First-principles data

compound; space group; system; functional; remark; result
TiNbAl6; No. 12; -; DFT (PBEsol); -; density of states within about 0.2 eV of the Fermi level 0.323 states/eV per atom
HfMoN2; No. 187; -; PW91+SOC; -; "density of states within about 0.2 eV of the Fermi level 0.627 states/eV per atom; mean Fermi velocity 2.828 10⁵ m/s"
Cd3GaC; Pm-3m; -; DFT (PBEsol); -; density of states within about 0.2 eV of the Fermi level 0.375 states/eV per atom
GeSiCSn; No. 8; pressurized to 5 GPa; DFT (PBEsol); -; density of states within about 0.2 eV of the Fermi level 0.325 states/eV per atom
TiW; No. 221; -; DFT (PBEsol); -; "density of states within about 0.2 eV of the Fermi level 1.615 states/eV per atom; mean Fermi velocity 4.607 10⁵ m/s"
Al5Co2MnPtAu; No. 6; -; DFT (PBEsol); -; "density of states within about 0.2 eV of the Fermi level 0.455 states/eV per atom; spin polarisation near the Fermi level -24.91 %; largest spin moment on one atom 1.596 μB"
ZrVN2; P4/mmm; +1.5% uniaxial strain along [110]; DFT (PBEsol); -; "density of states within about 0.2 eV of the Fermi level 0.750 states/eV per atom; mean Fermi velocity 4.113 10⁵ m/s; spin polarisation near the Fermi level 36.62 %; largest spin moment on one atom 0.781 μB; energy relative to the unstrained cell 3.637 meV/atom; uniaxial stress, positive in tension 7.287 GPa"
TaNb4P5; No. 12; -; DFT (r2SCAN); -; density of states within about 0.2 eV of the Fermi level 0.562 states/eV per atom
HfWC2; No. 166; -; DFT (PBEsol); -; "density of states within about 0.2 eV of the Fermi level 0.283 states/eV per atom; mean Fermi velocity 6.036 10⁵ m/s"
cubic LaCoO3; -; pressurized to 1.5 GPa; DFT (r2SCAN); -; "density of states within about 0.2 eV of the Fermi level 0.737 states/eV per atom; spin polarisation near the Fermi level -78.00 %; largest spin moment on one atom 1.339 μB"
Hg2HfZrSi2; P-3m1; -; DFT (PBE); -; density of states within about 0.2 eV of the Fermi level 0.735 states/eV per atom
TiNbCl6; No. 225; pressurized to 1 GPa; AM05; -; density of states within about 0.2 eV of the Fermi level 0.614 states/eV per atom
IrCu; No. 166; in the CoCu lattice; DFT (PBE); -; "density of states within about 0.2 eV of the Fermi level 0.929 states/eV per atom; mean Fermi velocity 4.319 10⁵ m/s"
VAg3; Pm-3m; -1% uniaxial strain along [111]; PW91; -; "density of states within about 0.2 eV of the Fermi level 0.705 states/eV per atom; mean Fermi velocity 3.340 10⁵ m/s; spin polarisation near the Fermi level 32.30 %; largest spin moment on one atom 2.618 μB"
CoNiAl2; No. 10; -; DFT (r2SCAN); -; "density of states within about 0.2 eV of the Fermi level 0.487 states/eV per atom; mean Fermi velocity 4.477 10⁵ m/s; spin polarisation near the Fermi level -35.93 %; largest spin moment on one atom 1.103 μB"
B33 CuZr; -; -; SCAN; -; "density of states within about 0.2 eV of the Fermi level 0.883 states/eV per atom; mean Fermi velocity 2.459 10⁵ m/s"
NbReTe4; No. 187; -; DFT-LDA; -; density of states within about 0.2 eV of the Fermi level 0.822 states/eV per atom
MnFePd3Ni3; No. 99; -1.5% biaxial strain parallel to (001); r2SCAN+rVV10; -; "density of states within about 0.2 eV of the Fermi level 0.503 states/eV per atom; spin polarisation near the Fermi level -43.63 %; largest spin moment on one atom 3.934 μB"
TiAs; No. 194; -; DFT-LDA; -; density of states within about 0.2 eV of the Fermi level 0.470 states/eV per atom
Zn2Si2S3Te3; No. 12; +3% [001]/[010] shear strain; DFT (PBEsol); -; "density of states within about 0.2 eV of the Fermi level 0.273 states/eV per atom; energy relative to the unstrained cell 1.366 meV/atom; shear stress 0.659 GPa"
CoRhAl; No. 156; -; WC; -; "density of states within about 0.2 eV of the Fermi level 0.874 states/eV per atom; mean Fermi velocity 2.956 10⁵ m/s; spin polarisation near the Fermi level -35.60 %; largest spin moment on one atom 0.973 μB"
HfMoC2; P4/mmm; -; DFT (PBEsol); -; "density of states within about 0.2 eV of the Fermi level 0.397 states/eV per atom; mean Fermi velocity 6.703 10⁵ m/s"
WMoS6; No. 123; pressurized to 4 GPa; vdW-DF-C09; doubtful; density of states within about 0.2 eV of the Fermi level 0.625 states/eV per atom
GaSb; No. 123; in the AlSb lattice; DFT (PBE); -; "density of states within about 0.2 eV of the Fermi level 0.516 states/eV per atom; mean Fermi velocity 13.10 10⁵ m/s"
HfNb2TiC4; No. 12; -1.5% biaxial strain parallel to (100); DFT (r2SCAN); -; "density of states within about 0.2 eV of the Fermi level 0.309 states/eV per atom; energy relative to the unstrained cell 9.832 meV/atom; mean in-plane stress, positive in tension -9.405 GPa"
Nb4AsP3; No. 5; +2.4% equibiaxial strain in (001), other strain components zero; revTPSS; -; density of states within about 0.2 eV of the Fermi level 0.149 states/eV per atom
Pd4Sn2Si3; Amm2; on the lattice of Pd4Ge2Si3; DFT (PBE); -; density of states within about 0.2 eV of the Fermi level 0.388 states/eV per atom
Sn2GePb; No. 156; -; DFT (PBEsol); -; "density of states within about 0.2 eV of the Fermi level 0.216 states/eV per atom; mean Fermi velocity 4.152 10⁵ m/s"
CoBi2GeO6; R3; -2.25% biaxial strain in the (0001) plane, other dimensions held; DFT-LDA; -; "density of states within about 0.2 eV of the Fermi level 0.626 states/eV per atom; spin polarisation near the Fermi level -94.74 %; largest spin moment on one atom 2.464 μB; energy relative to the unstrained cell 16.62 meV/atom; mean in-plane stress, positive in tension -10.25 GPa"
PbZrNAs; No. 156; pressurized to 4 GPa; DFT (PBE); -; "density of states within about 0.2 eV of the Fermi level 0.394 states/eV per atom; mean Fermi velocity 7.310 10⁵ m/s"
Si3C2; R3m; -1.5% biaxial strain in the (0001) plane; GFN1-xTB (tight binding); -; density of states within about 0.2 eV of the Fermi level 0.217 states/eV per atom
HfNbN2; No. 123; uniaxial strain ∥ [100]: +2%; TPSS; -; density of states within about 0.2 eV of the Fermi level 0.430 states/eV per atom